With PBE0-D3(BJ) on r2SCAN+rVV10 geometries, we obtain for one CH4 molecule in Si₄O₅N₂ glass (at one cell's lowest site, centred 3.24 Å from the nearest atom of the undisturbed glass, closest contact H to O 2.46 Å) (remark: not checked against measurements; a learned potential made the glass) a solution energy (from the free gas, negative if bound) of -0.32 eV.
With r2SCAN+rVV10 on rescaled r2SCAN geometries, we obtain for F trapped at a vacancy of Si in CoSi [P213] (F next to 6 Co and 3 Si, including the vacancy's formation, F taken from F2 gas, removed Si referred to the pure element) (remark: not checked against measurements) a solution energy (without zero-point energy) of 2.22 eV and a solution energy (with zero-point energy from r2SCAN) of 2.22 eV.
With DFT (r2SCAN), we obtain for an interstitial In atom in organosilicate glass (SiCOH) with CH3:Si = 1:1 (charge 0, mean over cells' lowest sites) (remark: not checked against measurements; the glass is a bond-switching model) a solution energy (against bulk In) of 2.15 eV and a solution energy (against a free In atom) of -0.24 eV.
With DFT (r2SCAN), we obtain for F bound to the Ta vacancy in tantalum(III) nitride (TaN) [P6̄2m] (the lowest of the inequivalent Ta sites, F next to 3 Ta and 6 N, including the vacancy's formation, F taken from F2 gas, removed Ta referred to the pure element) (remark: not checked against measurements) a solution energy (without zero-point energy) of 0.11 eV and a solution energy (with zero-point energy) of 0.16 eV.
With PBEsol on r2SCAN geometries, we obtain for an Sn atom inserted into amorphous Ta₂N (relaxed from the largest voids, mean over sites) (remark: not checked against measurements; a learned potential made the glass; the glass settled further at some sites) a solution energy (against bulk Sn) of 0.82 eV.
Calculations on one CO molecule in a-SiO₂ with a low mass density (at one cell's lowest site, centred 3.34 Å from the nearest atom of the undisturbed glass, closest contact C to O 3.10 Å) with r2SCAN+rVV10 (remark: not checked against measurements; the glass is a bond-switching model) yield a solution energy (from the free gas, negative if bound) of -0.29 eV and a zero-point correction to the solution energy of 0.02 eV.
Calculations on an extra La atom in hydrogenated amorphous silicon, with 10% H (charge +3, Fermi level at mid-gap, mean over cells' lowest sites) with PBEsol on r2SCAN geometries (remark: not checked against measurements; a learned potential made the glass; the glass settled further in some cells; this method may prefer other sites) yield a solution energy (against bulk La) of -0.96 eV and a solution energy (against a free La atom) of -5.71 eV.
With PBEsol on r2SCAN geometries, we obtain for an Ir atom inserted into amorphous Al₂O₃ (charge 0, mean over cells' lowest sites) (remark: not checked against measurements; a learned potential made the glass) a solution energy (against bulk Ir) of 4.59 eV and a solution energy (against a free Ir atom) of -3.78 eV.
With optB86b-vdW on r2SCAN geometries, we obtain for the Coᵢ defect in elemental tantalum (Ta) [P4₂/mnm] (remark: not checked against measurements) a solution energy (against bulk Co) of 1.14 eV.
With r2SCAN+rVV10, we obtain for one H2 molecule in amorphous Al3O3N (at one cell's lowest site, centred 2.21 Å from the nearest atom of the undisturbed glass, closest contact H to O 2.04 Å) (remark: not checked against measurements; a learned potential made the glass; for the intact gas, which may also react with the glass) a solution energy (from the free gas, negative if bound) of 0.59 eV and a zero-point correction to the solution energy of 0.20 eV.
Calculations on one H2 molecule in amorphous TiSi2O6 (at one cell's lowest site, centred 2.84 Å from the nearest atom of the undisturbed glass, closest contact H to O 2.82 Å) with r2SCAN on r2SCAN+rVV10 geometries (remark: not checked against measurements; a learned potential made the glass; bonds of the glass change; counted from a lower form of the glass) yield a solution energy (from the free gas, negative if bound) of -0.04 eV.
Calculations on one HF molecule in Si₃₂C₁₆O₄₈H₃₂ supercell representing OSG (SiCOH) with one CH₂ bridge per three oxygen bridges (at one cell's lowest site, centred 2.44 Å from the nearest atom of the undisturbed glass, closest contact H to O 1.72 Å) with PBE0-D3(BJ) on r2SCAN+rVV10 geometries (remark: not checked against measurements; the glass is a bond-switching model) yield a solution energy (from the free gas, negative if bound) of -0.52 eV.
Calculations on the Mgᵢ defect in tantalum disilicide (TaSi₂) [P6₂22] with DFT (r2SCAN) (remark: not checked against measurements; it pushes an atom of Si off its site) yield a solution energy (against bulk Mg) of 5.23 eV.
Calculations on O bound to the Al vacancy in rhodium aluminide (RhAl) [Pm3̄m] (O next to 4 Al and 1 Rh, one Rh atom moved from its own site to a site of Al, including the vacancy's formation, O taken from O2 gas, removed Al referred to the pure element) with DFT (r2SCAN) (remark: not checked against measurements) yield a solution energy (without zero-point energy) of 2.19 eV and a solution energy (with zero-point energy) of 2.20 eV.
Calculations on interstitial O in W [Pm-3n] (most stable site, O next to 5 W, O taken from H2O with release of H2) with DFT (r2SCAN) (remark: this method missed its lab check on heats of solution) yield a solution energy (without zero-point energy) of 2.13 eV and a solution energy (with zero-point energy) of 1.93 eV.
Calculations on one CO2 molecule in carbon-doped oxide (SiCOH) with two CH3 for every three Si (amorphous Si₂₇C₁₈O₄₅H₅₄ model) (at one cell's lowest site, centred 2.65 Å from the nearest atom of the undisturbed glass, closest contact O to H 2.66 Å) with r2SCAN on r2SCAN+rVV10 geometries (remark: not checked against measurements; the glass is a bond-switching model) yield a solution energy (from the free gas, negative if bound) of -0.14 eV.
With rev-vdW-DF2 on r2SCAN+rVV10 geometries, we obtain for one HCl molecule in a-C:H with 36 at.% H (modeled as C₉₆H₅₄) (at one cell's lowest site, centred 2.72 Å from the nearest atom of the undisturbed glass, closest contact H to H 2.26 Å) (remark: not checked against measurements; the glass is a bond-switching model; for the intact gas, which may also react with the glass) a solution energy (from the free gas, negative if bound) of -0.46 eV.
Calculations on N bound to the Al vacancy in scandium trialuminide (Al₃Sc) [Pm3̄m] (N next to 3 Al and 2 Sc, including the vacancy's formation, N taken from NH3 with release of H2, removed Al referred to the pure element) with DFT (r2SCAN) (remark: not checked against measurements) yield a solution energy (without zero-point energy) of 1.18 eV and a solution energy (with zero-point energy) of 0.76 eV.
Calculations on the Ruᵢ defect in zirconium(III) nitride (ZrN) [Fm3̄m] with RPBE on r2SCAN geometries (remark: not checked against measurements) yield a solution energy (against bulk Ru) of 8.22 eV.
With DFT (r2SCAN), we obtain for an extra Ru atom in amorphous W2N (relaxed from the largest voids, mean over sites) (remark: not checked against measurements; a learned potential made the glass) a solution energy (against bulk Ru) of 0.23 eV.
Calculations on the Zn(Ru) defect in ruthenium monoaluminide (RuAl) [Pm3̄m] with optB86b-vdW on r2SCAN geometries (remark: not checked against measurements) yield a solution energy (against bulk Zn and bulk Ru) of 0.42 eV.
With RPBE on r2SCAN geometries, we obtain for an Mg atom inserted into amorphous Ta₄N₅ (relaxed from the largest voids, mean over sites) (remark: not checked against measurements; a learned potential made the glass; the glass settled further at some sites) a solution energy (against bulk Mg) of 0.02 eV.
With RPBE on r2SCAN geometries, we obtain for the Znᵢ defect in moly disilicide (MoSi₂) [I4/mmm] (remark: not checked against measurements; may not be converged with the cell's size) a solution energy (against bulk Zn) of 4.69 eV.
Calculations on one Kr atom in Si₃N₄ glass (at one cell's lowest site, centred 2.24 Å from the nearest atom of the undisturbed glass, closest contact Kr to N 2.58 Å) with r2SCAN on r2SCAN+rVV10 geometries (remark: not checked against measurements; a learned potential made the glass) yield a solution energy (from the free gas, negative if bound) of 3.99 eV.